DFT results

CCSD(T)//ωB97X-D3(BJ) run on gas-phase dissociative electron attachment e⁻ + ZnCl(OEt) → ZnCl⁻ + OEt (remark: not checked against measurements; a structure keeps a stray imaginary mode) finished: 0 K thermochemical threshold energy = 1.59 eV
LDA on r²SCAN+rVV10 geometries run on 8-cation-layer α-Al2O3(0001) slab (corundum, R-3c) in vacuum, indexed on a 4.8 × 4.8 × 13.0 Å cell, with 1 HF taken up on each face per 20 Å² cell (remark: not checked against measurements; sensitive to the arrangement of H) finished: abs. face-to-face vacuum-level offset = 0.00 eV
DFT-r2SCAN run on InGaZnO4 in P2/m, monoclinic, Hf substitutional on Ga, Ga and Zn ordered in rows, charge +1 (remark: such values missed their lab check) finished: initial-state shift in O 1s core-electron binding energy (ΔCEBE) from its perfect-crystal value, for a single atom 1.9 Å from the defect center = 0.43 eV, initial-state ΔE_B(O 1s), defective minus perfect crystal, for a single atom 2.0 Å from the defect centre (lower signed value of 2 site types there) = 0.45 eV, initial-state O 1s core-level binding energy shift relative to the pristine crystal, averaged over 2 atoms at 2.0 Å from the defect center (higher value of 2 inequivalent site types at that distance) = 0.53 eV, initial-state shift in O 1s core-electron binding energy (ΔCEBE) from its perfect-crystal value, for a single atom 2.2 Å from the defect center = 0.75 eV
r²SCAN+rVV10 run on hydrogenated amorphous silicon carbonitride (SiCN:H) with 39% H (modelled as Si36N22C28H54), reaction Si-CH3 + H2O → Si-OH + CH4 of one molecule with one Si-CH3 bond, at one 1.87 Å bond picked as typical, with the attacked Si bonded to 2 N and 2 C, and the leaving C to 3 H and 1 Si at angles of 110°, 111° and 113° to the bond (remark: the glass is a bond-switching model) finished: theoretical E_g(Γ) before the molecule arrives = 4.08 eV, theoretical Γ-point electronic gap of the cell in the initial state (molecule in place, not yet reacted) = 4.09 eV, theoretical zone-centre energy gap of the cell at the reaction's saddle point = 4.06 eV, theoretical Γ-point band gap of the product supercell = 4.05 eV
r²SCAN+rVV10//rev-vdW-DF2 run on adsorbed Al(CH3)F2 on Mo(111) (remark: the same calculation in rev-vdW-DF2 missed its lab check on binding energies) finished: harmonic Gibbs free energy of adsorption at 10 Pa and 200 °C = -2.22 eV, harmonic Gibbs free energy of adsorption at 10 Pa and 300 °C = -1.94 eV, harmonic Gibbs free energy of adsorption at 10 Pa and 400 °C = -1.66 eV
transition-state theory on rev-vdW-DF2//r²SCAN+rVV10 run on bare (100) face of TiN, reaction benzaldehyde → C7H5O* + H* (by C-H scission, on the surface's metal atoms), 1.16 nm² cell, gas at 10 Pa (remark: this method missed its lab check on sticking probabilities; assumes that the H is carried off; the product is barely a minimum) finished: log10(r_net / s⁻¹) per site at 150 °C, competing reactions neglected = -7.7, log10(r_net / s⁻¹) per site at 250 °C, competing reactions neglected = -3.7, log10(r_net / s⁻¹) per site at 350 °C, competing reactions neglected = -1.1, log10(r_net / s⁻¹) per site at 450 °C, competing reactions neglected = -0.8
r²SCAN+rVV10 run on initially unpassivated aluminum (100) surface with chlorine adsorbed to an areal density of 6.3 atoms/nm², removal of one surface atom as AlCl3(g), 1.27 nm² cell (remark: not checked against measurements; a rebuilt layer, which a real surface needn't reach; an upper bound) finished: energy required for removal at the least strongly held site found, any ligands being taken from the surface = 1.27 eV
ωB97X-D3(BJ) run on gaseous Zr(NEt2)2⁺, doublet, rearranged, cation of: bis(diethylamido)zirconium finished: zero-point vibrational energy = 7.594 eV
PBE0-D3(BJ) run on gas-phase reaction La(iPr-amd)3 + H2O → La(OH)(iPr-amd)2 + HiPr-amd, iPr-amd: N,N'-diisopropylacetamidinato (remark: not checked against measurements; the saddle lies below the separated products; the reactants first form a complex; the barrier from the reactants' complex may be much higher) finished: one-step enthalpic barrier at 298 K, measured from the isolated reactants = -63.8 kJ/mol, ΔS‡ (298 K, 1 bar), one step, relative to separated reactants = -173 J/(mol K)
rev-vdW-DF2 on r²SCAN+rVV10 geometries run on SiO2 in the amorphous state, one Ne atom, at one cell's lowest site, centred 2.95 Å from the nearest atom of the undisturbed glass, closest contact Ne to O 2.97 Å (remark: not checked against measurements; a learned potential made the glass) finished: solution energy (relative to the free gas, negative if bound) = -0.10 eV
r²SCAN+SOC run on MoCo2B4 in Immm, orthorhombic, r2SCAN structure, axes a < b < c finished: ρλ along the a axis at constant λ = 14.0 ×10⁻¹⁶ Ω m², (ρ₀λ)_b, constant mean free path = 11.3 ×10⁻¹⁶ Ω m², resistivity–mean free path product for transport along c, constant-λ approximation = 22.4 ×10⁻¹⁶ Ω m², resistivity times electron mean free path (same λ for all states, from the directional mean of the conductivity) = 14.7 ×10⁻¹⁶ Ω m²
ωB97M-V//r²SCAN+rVV10 run on F-terminated β-Ga2O3(010) (11.6 F/nm²), reaction Ga* + 3 F* + 2 CO(g) → Ga vacancy + GaF3(CO)2(g) at a top Ga atom (originally bonded to 3 F and 2 O), 1.37 nm² cell (remark: not checked against measurements; the surface is metastable, as it has a lower form) finished: ΔE_rxn per atom removed (overall reaction) = 4.07 eV
ωB97X-D3(BJ) run on reactant complex of the gas-phase ligand exchange Si(CH3)3(N(CH3)2) + AlH3 → SiH(CH3)3 + AlH2(N(CH3)2), singlet finished: d(Al–N) for the bond formed by the reaction = 2.04 Å, Al-N Mayer bond order (bond formed by the reaction) = 0.51
B2GP-PLYP-D3(BJ)//ωB97X-D3(BJ) run on gaseous TiO(OH), name: hydroxooxotitanium (remark: not checked against measurements; a ground state's spin is unsure) finished: EA_ad = 1.07 eV
DFT-r2SCAN run on Si in Fd-3m, cubic, in compression along [111], other stresses relaxed finished: frequency of the softest non-translational phonon mode in a small supercell under 18% compressive strain (negative values denote imaginary modes) = 3.22 THz
CCSD(T)//ωB97X-D3(BJ) run on formation of the CHFI⁺/H⁻ ion pair in electron collisions with free CH2FI molecules (remark: not checked against measurements) finished: 0 K thermochemical threshold energy = 11.54 eV
B2GP-PLYP-D3(BJ)//ωB97X-D3(BJ) run on gas-phase dissociation Zr(OMe)2 → Zr(OMe) + OCH3 (remark: not checked against measurements; a ground state's spin is unsure; spin-contaminated) finished: D_0 = 4.98 eV
DFT-PBEsol run on wurtzite AlN with B on 8.33% of the cation sites, (0001) film at -2% biaxial strain, one quasi-random Al44B4N48 cell (remark: not checked against measurements) finished: lattice constant a = 3.008 Å, c-axis length = 4.972 Å
DFT-PBEsol run on Cu adatom on Al-terminated θ-CuAl2(211), ideal cut, lowest-energy termination (remark: not checked against measurements; this ideal face wouldn't be stable in equilibrium) finished: effective formation energy (stoichiometric bulk reference, 300 °C) = 0.13 eV
DFT-r2SCAN run on a-InZnO (In:Zn = 1:3), Zn atom (bonded to 4 O at 1.93 to 2.03 Å), defect-free, quenched sample 3 (remark: such values missed their lab check; a learned potential made the glass) finished: ⁶⁷Zn NQCC (C_Q) = 16.0 MHz, electric-field-gradient (EFG) asymmetry η = 0.81
RPBE//r²SCAN+rVV10 run on clean GaAs(001)-(2×4)β2, reaction HCl(g) → Cl* + H* (dissociative adsorption) at the two atoms of one dimer (bare As and bare As), the dimer is a top one, 2.55 nm² cell (remark: not checked against measurements) finished: adsorption energy before reaction (negative if bound) = 0.04 eV, energy of the product relative to the separated reactants = 0.89 eV
DFT-r2SCAN run on orthorhombic antipolar HfO2 (space group No. 61, Pbca) containing indium on 12.5% and tantalum on 12.5% of its cation sites, stress-free, one quasi-random Hf24In4Ta4O64 cell (remark: not checked against measurements) finished: smallest pseudocubic lattice constant = 5.000 Å, intermediate axis length of the pseudocubic unit cell = 5.063 Å, long-axis lattice parameter of the pseudocubic cell = 5.222 Å
r²SCAN+rVV10+SOC run on F_ad on free-standing puckered single-layer SnS (remark: one charge is never the lowest in HSE06 (negative U); such values missed their lab check) finished: (+1/0) defect level above the top of the valence band = 0.78 eV, (+1/0) defect level below the bottom of the conduction band = 1.01 eV, vacuum-aligned ε(+1/0) = -4.18 eV, (0/-1) defect level above the top of the valence band = 0.55 eV, (0/-1) defect level below the bottom of the conduction band = 1.24 eV, vacuum-aligned ε(0/-1) = -4.41 eV
optB88-vdW//rev-vdW-DF2 run on CH3CCH3(ads) → CH3CCH2(ads) + H(ads) on Si-terminated NiSi2(111) (remark: the same calculation in rev-vdW-DF2 missed its lab check) finished: forward activation barrier from the adsorbed reactant = 0.43 eV